Q: What does rev-vdW-DF2 give for Hf₂TaSe₄Te₂ (C2/m, no. 12) (remark: without LO-TO splitting)?
A: The highest phonon wavenumber at q = 0 (without LO–TO splitting) is 219 cm^-1.

Experimentally, unstrained TiO2 (rutile, P42/mnm) has a highest zone-centre phonon of 826 cm⁻¹ (single crystal, B2g mode).
Task: estimate the r²SCAN result for titania-II (Pbcn, no. 60) (+2.4% uniaxial deformation along [010], cell otherwise fixed) (remark: without LO-TO splitting).
Answer: highest phonon wavenumber at q = 0 (without LO–TO splitting) 805 cm^-1

Q: What does PET-OMat-S (machine-learned potential) give for Cd₂MnS₃ (P6₃mc, no. 186) (using the Cd₂ZnS₃ cell parameters) (remark: without LO-TO splitting)?
A: The highest phonon wavenumber at q = 0 (without LO–TO splitting) is 319 cm^-1.

Q: What does optB88-vdW give for IrSi₂ (Pnnm, no. 58) (remark: without LO-TO splitting)?
A: The highest phonon wavenumber at q = 0 (without LO–TO splitting) is 451 cm^-1.

Q: What does r²SCAN+D3(BJ) give for ZrTiTe₄ (P2/m, no. 10) (-3% uniaxial strain parallel to [001]) (remark: without LO-TO splitting)?
A: The highest phonon wavenumber at q = 0 (without LO–TO splitting) is 250 cm^-1.

Q: What does MACE-MPA-0 (machine-learned potential) give for Ti2AlN (P63/mmc) (-1% uniaxial strain along [1-100]) (remark: without LO-TO splitting)?
A: The highest phonon wavenumber at q = 0 (without LO–TO splitting) is 518 cm^-1.

Q: What does DFT-LDA give for Y₂Se₂Te (Immm, no. 71) (remark: without LO-TO splitting)?
A: The highest phonon wavenumber at q = 0 (without LO–TO splitting) is 207 cm^-1.

Task: estimate the r²SCAN result for Cd₅SSe₃Te (R3m, no. 160) (-2.4% uniaxial strain parallel to [112̄0]) (remark: without LO-TO splitting).
Answer: highest phonon wavenumber at q = 0 (without LO–TO splitting) 277 cm^-1

Q: What does PET-OMat-S (machine-learned potential) give for CaMg₆Sc (P6̄m2, no. 187) (remark: without LO-TO splitting)?
A: The highest phonon wavenumber at q = 0 (without LO–TO splitting) is 247 cm^-1.

Q: What does rVV10 give for NbF₄ (niobium tetrafluoride) (I4/mmm, no. 139) (-2% uniaxial strain parallel to [100]) (remark: without LO-TO splitting)?
A: The highest phonon wavenumber at q = 0 (without LO–TO splitting) is 586 cm^-1.

Q: What does GGA-PBEsol give for CsKMg₂Sb₂ (P4mm, no. 99) (remark: without LO-TO splitting)?
A: The highest phonon wavenumber at q = 0 (without LO–TO splitting) is 255 cm^-1.

Task: estimate the r²SCAN result for MgZnCd₂Te₄ (Cm, no. 8) (remark: without LO-TO splitting).
Answer: highest phonon wavenumber at q = 0 (without LO–TO splitting) 259 cm^-1